At the r²SCAN+rVV10 with HSE06 band edges level, a tetragonal MgF2(100)/cubic BaS(100) stack shows a valence band offset ΔEv (positive if lower in the substrate) of -4.77 eV and a conduction band offset ΔEc (positive if lower in the substrate) of 1.80 eV. At the r²SCAN+rVV10 level, NbTe4Zr (space group C2/m, monoclinic) shows a work of adhesion Wad on MgO(001) (r2SCAN+rVV10) of 0.34 J/m^2 and a r2SCAN+rVV10 interface energy with MgO(001) of 1.12 J/m^2. At the HSE06+SOC level, the Cd0.25Mg0.75Se–Hg0.25Mg0.75Se heterointerface on a (110) Hg0.25Mg0.75Se substrate shows a conduction band offset ΔEc (positive if lower in the first layer) of -0.448 eV and a theoretical band gap of the second layer of 2.11 eV. According to r2SCAN meta-GGA, the (110) surface of CaEuAgSi3 (space group Fmmm) has an electron work function of 3.52 eV. At the r²SCAN+rVV10 with HSE06 band edges level, Ta(110) on Al2O3(0001) (corundum structure) shows a barrier height ΦBn of 4.12 eV. According to r²SCAN+rVV10, tetragonal YSi2(103)/GaSe(0001) (P63/mmc) has a closest atomic contact across the interface of 3.03 Å and an interface dipole of 0.258 eV. According to r²SCAN+rVV10 with HSE06 band edges, an orthorhombic YFeO3(100)/rhombohedral LaAlO3(11-20) stack has a valence band offset ΔEv (positive if lower in the substrate) of 0.596 eV and a conduction band offset ΔEc (positive if lower in the substrate) of -1.02 eV. According to r²SCAN+rVV10, cubic TiIr3(100)/fcc Ag(100) has an interfacial work of separation of 3.28 J/m^2, a closest atomic contact across the interface of 2.67 Å and a contact potential difference (CPD) of 0.751 eV. According to r²SCAN+rVV10 with HSE06 band edges, MoSSe monolayer (Se side down) contacted by Mo(100) (remark: the sheet didn't stay whole; this method failed a lab check: a barrier's change between two contacts, against spectra) has a barrier height ΦBn of 0.912 eV and a barrier height ΦBp of 1.04 eV. At the r²SCAN+rVV10 level, the SbI3/Bi2Te3 vdW heterojunction shows an adhesion energy of 10.9 meV/Å², a vdW gap width of 3.63 Å and an interface dipole of -0.0353 eV. At the r²SCAN+rVV10 with HSE06 band edges level, an antifluorite Na2O(111)/cubic Ge(111) stack shows a valence band offset ΔEv (positive if lower in the substrate) of -2.00 eV and a conduction band offset ΔEc (positive if lower in the substrate) of 0.917 eV. According to r²SCAN+rVV10 with HSE06 band edges, WTeSe on Mo0.25W0.75S2 has a conduction band offset ΔEc (positive if lower in the bottom layer) of 0.0113 eV.